When SiTe₂ (space group P4₂/nmc) is calculated with HSE06+D3, the heat of formation is -0.02 eV/atom.

We ran DFT-r2SCAN on Au₂BaO₄ (space group Cmmm) and found that its heat of formation is -1.13 eV/atom.

We ran DFT-r2SCAN on pyrochlore Ti₂Nd₂O₇ and found that its heat of formation is -3.55 eV/atom.

We ran DFT-r2SCAN on ThCuKS₃ (space group Cmcm) and found that its heat of formation is -1.69 eV/atom.

When YSmO₂Br₂ (space group Pmma) is calculated with DFT-r2SCAN, the heat of formation is -3.22 eV/atom.

When AlMn₄Si₃N₈ (space group P-4) is calculated with DFT-r2SCAN, the heat of formation is -1.01 eV/atom.

When LiSr4SiS4 (space group Pban) is calculated with DFT-r2SCAN, the heat of formation is -1.97 eV/atom.

We ran DFT-HSE06 on AlCuF₄ (space group P2₁/c) and found that its heat of formation is -2.87 eV/atom.

When RhLaSe₃ (space group Pnma) is calculated with DFT-r2SCAN, the heat of formation is -1.43 eV/atom.

We ran DFT-r2SCAN on Cs₂I (space group P4₂/mnm) and found that its heat of formation is -1.12 eV/atom.

When Li6Nb5WOF35 (space group P1) is calculated with r2SCAN+rVV10, the heat of formation is -3.31 eV/atom.

We ran r2SCAN+rVV10 on Zr₉Cs₄N₁₂ (space group P-3m1) and found that its heat of formation is -1.55 eV/atom.